Computed values

Task: estimate the rev-vdW-DF2 result for OH on S's site in free-standing monolayer 2H-MoS2.
Answer: most stable charge state for E_F at midgap 1 e

Task: estimate the rev-vdW-DF2 result for Cl_Se–V_Se complex with both defects in the same Se plane of free-standing monolayer 2H-WSe₂.
Answer: most stable charge state for E_F at midgap 0.00 e

Task: estimate the rev-vdW-DF2 result for the N_S defect in freestanding single-layer 2H-WS₂ at +4% biaxial strain.
Answer: most stable charge state for E_F at midgap 0.00 e

Task: estimate the rev-vdW-DF2 result for free-standing 2H-MoSe₂ monolayer with Pd at the Mo site.
Answer: most stable charge state for E_F at midgap 0.00 e